First-principles data

LAK ΔSCF on r2SCAN geometries predicts that a Ga atom (with a share of the trapped electrons; neighbours O at 1.83, 1.86 and 1.96 Å; nearest metal In at 2.62 Å; 3.91 Å from the defect) at interstitial H (charge -1; as a hydroxyl; nearest metals Zn at 2.4 Å, Ga at 2.4 Å, Ga at 2.4 Å, Ga at 2.5 Å and Ga at 2.7 Å) in amorphous In-Ga-Zn oxide (In:Ga:Zn = 1:4:1) (remark: not checked against measurements; a learned potential made the glass; metals trap two of the electrons, and in HSE06 such forms are almost never as stable as charge +1; includes a lasting rearrangement of the glass; without the cell's charged background, about 0.2 eV higher per unit of positive charge) has a Ga 2p core-level shift (CLS) from the mean Ga binding energy in the pristine film of -0.75 eV.

LAK ΔSCF on r2SCAN geometries gives a Ga atom (with a share of the trapped electrons; neighbours O at 1.96, 2.01, 2.02 and 2.11 Å; nearest metal Ga at 2.45 Å; 3.15 Å from the defect) at interstitial H (charge -1; as a hydroxyl; nearest metals Ga at 2.3 Å, Ga at 2.8 Å, Ga at 2.8 Å, Ga at 2.8 Å and Ga at 3.2 Å) in In-Ga-O in the amorphous phase (In:Ga at. ratio 1:5) (remark: not checked against measurements; a learned potential made the glass; the structure isn't a minimum in HSE06; metals trap two of the electrons, and in HSE06 such forms are almost never as stable as charge +1; without the cell's charged background, about 0.2 eV higher per unit of positive charge) a Ga 2p core-level shift (CLS) from the mean Ga binding energy in the pristine film of -0.60 eV.

HSE06 ΔSCF on r2SCAN geometries gives a nearest-neighbor O_i–Hf_Ga pair in monoclinic gallia (charge +1, on the Ga site with 6 O at 1.94 to 2.07 Å and the O site with 3 Ga at 1.84 to 1.94 Å, atom: Ga with 5 O at 1.82 to 2.05 Å, 2.1 Å from the defect) (remark: such values missed their lab check, which had only other elements) a Ga 2p core-level shift relative to the same site in the perfect crystal of 0.81 eV and a Ga 2p core-level binding energy shift relative to the average over Ga sites in the perfect crystal of 0.85 eV.

r2SCAN ΔSCF gives a Ga atom (with a share of the trapped electrons; neighbours O at 1.87, 1.89 and 1.90 Å; nearest metal Zn at 2.63 Å; 1.89 Å from the defect) at an O vacancy holding one H (charge -1; as H on metal; the missing O was bonded to 1 Ga and 3 Zn; nearest metals Zn at 1.6 Å, Zn at 1.8 Å, Ga at 1.9 Å, Zn at 2.0 Å and In at 3.4 Å) in amorphous-phase InGaZnO4 (remark: not checked against measurements; a learned potential made the glass; metals trap two of the electrons, and in HSE06 such forms are almost never as stable as charge +1; without the cell's charged background, about 0.2 eV higher per unit of positive charge) a Ga 2p core-level shift (CLS) from the mean Ga binding energy in the pristine film of -0.47 eV.

r2SCAN ΔSCF gives a Ga atom (with a share of the trapped electrons; neighbours O at 1.86, 1.90 and 1.95 Å; nearest metal Ga at 2.46 Å; 1.48 Å from the defect) at an O vacancy with one H 2.1 Å away (charge -1; as H on metal; the missing O was bonded to 3 Ga; the metals nearest to the vacant site are Ga at 1.5 Å, Ga at 1.7 Å, Ga at 2.5 Å, Ga at 3.5 Å and Zn at 3.5 Å) in Ga-Zn-O in the amorphous phase (Ga:Zn at. ratio 5:1) (remark: not checked against measurements; a learned potential made the glass; metals trap two of the electrons; without the cell's charged background, about 0.2 eV higher per unit of positive charge) a Ga 2p core-level shift (CLS) from the mean Ga binding energy in the pristine film of -0.60 eV.

HSE06 ΔSCF on r2SCAN geometries predicts that a Ga atom (with a share of the trapped electrons; neighbours O at 1.86, 1.87 and 1.89 Å; H at 1.53 Å; nearest metal Zn at 2.90 Å; 1.53 Å from the defect) at an O vacancy with one H 3.9 Å away (charge -1; as H on metal; the missing O was bonded to 3 Ga; the metals nearest to the vacant site are Ga at 1.3 Å, Ga at 1.5 Å, Zn at 1.8 Å, Zn at 3.2 Å and Zn at 3.3 Å) in Ga-Zn-O in the amorphous phase (Ga:Zn at. ratio 1:1) (remark: not checked against measurements; a learned potential made the glass; metals trap two of the electrons; without the cell's charged background, about 0.2 eV higher per unit of positive charge) has a Ga 2p core-level shift (CLS) from the mean Ga binding energy in the pristine film of -0.36 eV.

LAK ΔSCF on r2SCAN geometries gives a Ga atom (with a share of the trapped electrons; neighbours O at 1.83, 1.86 and 1.91 Å; nearest metal Ga at 2.63 Å; 1.59 Å from the defect) at an O vacancy (charge 0; the missing O was bonded to 3 Ga; nearest metals Ga at 1.4 Å, Ga at 1.6 Å, Ga at 2.0 Å, Zn at 3.4 Å and Ga at 3.5 Å) in Ga-Zn-O in the amorphous phase (Ga:Zn at. ratio 2:1) (remark: not checked against measurements; a learned potential made the glass) a Ga 2p core-level shift (CLS) from the mean Ga binding energy in the pristine film of -0.54 eV.

r2SCAN ΔSCF predicts that a Ga atom (neighbours O at 1.86, 1.91, 1.96 and 1.97 Å; H at 1.79 Å; nearest metal Zn at 2.88 Å; 1.7 Å from the defect) at an O vacancy holding two H (charge +2; as one H on metal and a hydroxyl; the missing O was bonded to 1 In, 2 Ga and 1 Zn; nearest metals Ga at 1.7 Å, Zn at 2.0 Å, In at 2.2 Å, Ga at 2.9 Å and In at 3.8 Å) in In-Ga-Zn oxide (amorphous, 2:1:1 metal atomic ratio) (remark: not checked against measurements; a learned potential made the glass; without the cell's charged background, about 0.2 eV higher per unit of positive charge) has a Ga 2p core-level shift (CLS) from the mean Ga binding energy in the pristine film of 0.42 eV.

r2SCAN ΔSCF on HSE06 geometries predicts that a Ga atom (bonded to 1 H at 1.54 Å and 3 N at 1.96 to 2.01 Å; bonded to the added H; 0.7 Å into the GaN from the interface) at an N vacancy with added 2 H (charge +1; 0.3 Å into the amorphous SiO2 from the interface) in a stack of SiO2/GaN(1-100) interface (remark: atoms' shifts narrowly missed their lab check; one small model of the interface; atoms move off their sites; a lower structure may be missing) has a Ga 2p chemical shift relative to the same atom in the absence of the defect of 0.09 eV.

LAK ΔSCF on r2SCAN geometries predicts that a Ga atom (neighbours O at 1.87, 1.91, 1.94 and 1.96 Å; H at 1.82 Å; nearest metal Zn at 3.11 Å; 1.82 Å from the defect) at interstitial H (charge -1; as H on metal; nearest metals Ga at 1.8 Å, In at 2.1 Å, Ga at 2.5 Å, Zn at 2.6 Å and Ga at 2.6 Å) in In-Ga-Zn oxide (amorphous, 1:3:2 metal atomic ratio) (remark: not checked against measurements; a learned potential made the glass; usually not the lowest form at this charge; without the cell's charged background, about 0.2 eV higher per unit of positive charge) has a Ga 2p core-level shift (CLS) from the mean Ga binding energy in the pristine film of -0.59 eV.

LAK ΔSCF on r2SCAN geometries predicts that a Ga atom (with a share of the trapped electrons; neighbours O at 1.89, 1.92 and 1.95 Å; nearest metal Ga at 2.46 Å; 4.03 Å from the defect) at interstitial H (charge -1; as a hydroxyl; nearest metals In at 2.7 Å, In at 2.9 Å, Ga at 3.1 Å, Ga at 3.2 Å and In at 3.2 Å) in In-Ga-Zn oxide (amorphous, 1:2:1 metal atomic ratio) (remark: not checked against measurements; a learned potential made the glass; metals trap two of the electrons, and in HSE06 such forms are almost never as stable as charge +1; includes a lasting rearrangement of the glass; without the cell's charged background, about 0.2 eV higher per unit of positive charge) has a Ga 2p core-level shift (CLS) from the mean Ga binding energy in the pristine film of -0.23 eV.

PBEsol ΔSCF on HSE06 geometries predicts that a Ga atom (bonded to 5 O at 1.84 to 2.07 Å; 2.3 Å from the defect's centre; 6.9 Å into the β-Ga2O3 from the other interface) at an O vacancy (charge +2; 6.0 Å into the β-Ga2O3 from the interface) in a stack of amorphous Al2O3 on β-Ga2O3(-201) (remark: atoms' shifts narrowly missed their lab check; one small model of the interface; the glass has partly ordered) has a Ga 2p chemical shift relative to the same atom in the absence of the defect of 0.82 eV, a contribution of initial-state effects to the gallium 2p XPS shift compared with the same atom without the defect of 0.93 eV and a final-state component of the Ga 2p CLS vs. the same atom in the defect-free cell of -0.11 eV.